Within GGA-PBEsol, Sc2SnN (R-3m) is found to have an electrical resistivity at 300 K of 13 μΩ cm.
La3CoAl3Si2 (P-62m, #189) was studied in r²SCAN, where its electrical resistivity at 300 K equals 66 μΩ cm.
Within GGA-PBEsol, W2IrRh (Pmm2, #25) is found to have an electrical resistivity at 300 K of 11 μΩ cm.
Within GGA-PBEsol, hexagonal HfRuP (remark: doubtful) is found to have an electrical resistivity at 300 K of 161 μΩ cm.
Within GGA-PBEsol, WNbCN (Pmma) (on the lattice of TaNbCN) is found to have an electrical resistivity at 300 K of 20 μΩ cm.
YNi2Al (P6_3/mmc, #194) (on the lattice of ScNi2Al) was studied in r²SCAN, where its electrical resistivity at 300 K equals 16 μΩ cm.
Within r²SCAN, Zr2AgGa (P4/mmm) is found to have an electrical resistivity at 300 K of 33 μΩ cm.
LaGa6Zn (P4/mmm, #123) was studied in GGA-PBEsol, where its electrical resistivity at 300 K equals 15 μΩ cm.
Within GGA-PBEsol, MgHfCu2 (P4/mmm, #123) is found to have an electrical resistivity at 300 K of 22 μΩ cm.
Within GGA-PBEsol, La3Al4Ge2 (P-62m, #189) (remark: doubtful) is found to have an electrical resistivity at 300 K of 58 μΩ cm.
HfRu2Ti (P4/mmm, #123) was studied in GGA-PBEsol, where its electrical resistivity at 300 K equals 6 μΩ cm.
Ti2VC2Si (P6_3mc, #186) was studied in GGA-PBEsol, where its electrical resistivity at 300 K equals 29 μΩ cm.
Within r²SCAN, W2AgRh (Pmm2) (on the lattice of W2IrRh) is found to have an electrical resistivity at 300 K of 23 μΩ cm.
CaPdAuAg (I-4m2) was studied in GGA-PBEsol, where its electrical resistivity at 300 K equals 6 μΩ cm.
Nb2CdC (P6_3/mmc, #194) was studied in GGA-PBEsol, where its electrical resistivity at 300 K equals 44 μΩ cm.
Within GGA-PBEsol, MgScCu (P-62m) (on the lattice of MgScRh) is found to have an electrical resistivity at 300 K of 42 μΩ cm.